| compound | space group | system | method | remark | result | experimental value |
|---|---|---|---|---|---|---|
| InGa5P3Sb3 | P3m1 | at 1 GPa | PET-MAD-S 1.6+D3(BJ) (machine-learned potential) | without LO-TO splitting | highest zone-center phonon 374 cm⁻¹ | - |
| Pb₂Cd₂S₃Te | R3m, #160 | - | HISS | - | computed smallest direct gap 1.804 eV; hole mass (harmonic mean over directions) 0.914 m_e | - |
| CsK4Cl5 | Immm | - | PET-OMat-S (machine-learned potential) | - | shear modulus (Hill average) 8.09 GPa; Young's modulus (Hill average) 20.58 GPa; Poisson's ratio (Hill average) 0.271; longitudinal speed of sound in a polycrystal 3.417 km/s; transverse speed of sound in a polycrystal 1.914 km/s; elastic Debye temperature 193.8 K | - |
| CrCoNi2 | P4/mmm | on the lattice of CrCoPt2 | r2SCAN+SOC | - | magnetic moment 1.68 μB per atom | - |
| NbV₂S₃ | R32, #155 | - | PET-OMAD-S (machine-learned potential) | - | transverse speed of sound in a polycrystal 4.112 km/s; elastic Debye temperature 569.2 K | - |
| YCuOTe | P4/nmm, #129 | at 5 GPa | AM05 | - | volume 17.1 Å³ per atom | - |
| BaTiO3 | Amm2 | - | PBEsol+SOC | - | computed smallest direct gap 2.636 eV | BaTiO3 (P4mm): smallest direct gap = 3.05 eV (298 K, optical absorption) |
| HfW₂O₈ | P-3m1, #164 | - | HSE06+D3 | - | lowest optical phonon at the zone centre (negative if imaginary) 47.76 cm⁻¹ | - |
| K₃Bi₃Te₂SSe₃ | Cm, #8 | - | hybrid DFT (HSE06) | - | computed band gap 1.67 eV | - |
| CaPd₃B | P4mm, #99 | - | hybrid DFT (HSE06) | - | volume 15.6 Å³ per atom | - |
| delafossite LaCuO2 | R-3m | +1% uniaxial strain along [11-20] | hybrid DFT (HSE06) | - | mean transverse strain -0.274 % | - |
| Sc₂C | I4₁/amd, #141 | - | DFT (PBEsol) | - | formation energy -0.46 eV per atom | - |
| Au2ZnSiS4 | I-4 | - | evGW0@r2SCAN | - | computed smallest direct gap 1.682 eV | - |
| Cd₂Mg₂SeTe₃ | P3m1, #156 | - | DFT (r2SCAN) | - | lowest optical phonon at the zone centre (negative if imaginary) 25.04 cm⁻¹ | - |
| BaSr2CaO4 | Cmmm | - | TPSS | - | formation energy -2.76 eV per atom | - |
| KInS | P21/m | +3% biaxial strain in the (001) plane, other dimensions held | r2SCAN+SOC | - | computed band gap 1.17 eV | - |